BaCoSi₂ (010) (Cmcm) by the study of a molecule's splitting in DFT (r²SCAN, on a path from the gas that only a learned potential relaxed) (remark: on (010)) → activation barrier E_a for dissociative adsorption of H₂O(g) calculated with the r2SCAN functional 0.00 eV
Ti2Nb3C5 (Immm), (001) surface by r²SCAN (remark: on (001), with the saddle 0.15 eV below the gas) → activation barrier E_a for dissociative adsorption of H₂O(g) calculated with the r2SCAN functional 0.00 eV
Hf₂N₄Ti₃ (101̄3) (P3̄m1) by r²SCAN (remark: on (10−13), with the saddle 0.53 eV below the gas) → activation barrier E_a for dissociative adsorption of H₂O(g) calculated with the r2SCAN functional 0.00 eV
Sc3Co2Ga9 (Immm), (001) surface by r²SCAN (remark: on (001), with the saddle 0.42 eV below the gas) → activation barrier E_a for dissociative adsorption of H₂O(g) calculated with the r2SCAN functional 0.00 eV
Cu₂ZnZr (110) (Fm3̄m) by r²SCAN (remark: on (110), with the saddle 0.73 eV below the gas) → activation barrier E_a for dissociative adsorption of H₂O(g) calculated with the r2SCAN functional 0.00 eV
Ta7Mo (Cmmm), (041) surface by r²SCAN (remark: on (041), with the saddle 0.64 eV below the gas) → activation barrier E_a for dissociative adsorption of H₂O(g) calculated with the r2SCAN functional 0.00 eV
SnGe (F-43m), (110) surface by r²SCAN (remark: on (110), O next to Sn, H to Ge) → activation barrier E_a for dissociative adsorption of H₂O(g) calculated with the r2SCAN functional 0.16 eV, r2SCAN activation energy for dissociation of adsorbed H₂O 0.87 eV, transition-state energy E_TS for dissociative adsorption of H₂O (r²SCAN) 0.162 eV, r²SCAN co-adsorption energy of adjacent H₂O fragments -0.69 eV
LuCrO₃ (lutetium chromite) (Pnma), (121) face by the study of a molecule's splitting in DFT (r²SCAN, on a path from the gas that only a learned potential relaxed) (remark: on (121)) → activation barrier E_a for dissociative adsorption of H₂O(g) calculated with the r2SCAN functional 0.00 eV